Formula; Space group; System; Method; Remark; Result
4H-silicon carbide; -; C_Si–C_i pair, 4H polytype, charge +1, spin 1/2, on the quasi-cubic site of Si, about Cs symmetry, nucleus: C with 1 C at 1.52 Å and 3 Si at 1.88 to 1.98 Å, 1.52 Å from the atom with the most spin, mean of 2 alike; PBEsol on HSE06 geometries; -; "¹³C Fermi contact term a -9.15 MHz; axial component b of the carbon-13 hyperfine tensor (A∥ = a + 2b) 3.80 MHz; spin density integrated over the atom's Voronoi cell 0.041 electrons"
C (carbon); Fd-3m; Al_C–B_C pair, charge +1, spin 1/2, about Cs symmetry, nucleus: C with 3 C at 1.50 to 1.52 Å and 1 Al at 1.80 Å, 2.88 Å from the atom with the most spin, mean of 2 alike; HSE06 hybrid DFT; probably depends on the cell's size; "¹³C Fermi contact term a 6.35 MHz; axial component b of the carbon-13 hyperfine tensor (A∥ = a + 2b) 6.91 MHz; spin density integrated over the atom's Voronoi cell 0.052 electrons; integrated s spin density inside the atomic PAW sphere 0.002 electrons; l = 1 component of the spin population in the atom's PAW sphere 0.035 electrons"
α-aluminum oxide; -; C_Al–Zn_Al pair, charge -1, spin 1/2, about C1 symmetry, nucleus: C with 3 O at 1.36 to 1.40 Å, part of the defect and with the most spin; PBEsol on HSE06 geometries; -; "¹³C Fermi contact term a 327 MHz; axial component b of the carbon-13 hyperfine tensor (A∥ = a + 2b) 73.2 MHz; spin density integrated over the atom's Voronoi cell 0.623 electrons"
BN; F-43m; C on N's site next to C on N's site, charge -1, spin 1/2, about C2v symmetry, nucleus: C with 4 B at 1.56 to 1.62 Å, part of the defect and with the most spin, mean of 2 alike; DD-PBE0 on HSE06 geometries; -; "¹³C Fermi contact term a 31.1 MHz; axial component b of the carbon-13 hyperfine tensor (A∥ = a + 2b) 30.8 MHz; spin density integrated over the atom's Voronoi cell 0.249 electrons"
monoclinic HfO2; P21/c; C on O's site next to Sn on Hf's site, charge -1, spin 1/2, on the O site with 4 Hf at a mean 2.20 Å, about C1 symmetry, nucleus: C with 1 Sn at 2.06 Å and 3 Hf at 2.24 to 2.31 Å, part of the defect and with the most spin; r2SCAN on HSE06 geometries; "this charge is never the stable one; in a test radical the isotropic part was over 25% off the all-electron value"; "¹³C Fermi contact term a 93.7 MHz; axial component b of the carbon-13 hyperfine tensor (A∥ = a + 2b) 62.9 MHz"